DFT results

## Li4RhGeO6 in #5
r2SCAN results
mean Bader basin volume V_Bader of Li: 2.9 Å^3
mean Bader basin volume V_Bader of Rh: 10.7 Å^3
mean Bader basin volume V_Bader of Ge: 6.1 Å^3
mean Bader basin volume V_Bader of O: 12.7 Å^3

## InV4Se8 in #166
r2SCAN results
mean Bader basin volume V_Bader of In: 18.0 Å^3
mean Bader basin volume V_Bader of V: 10.4 Å^3
mean Bader basin volume V_Bader of Se: 29.7 Å^3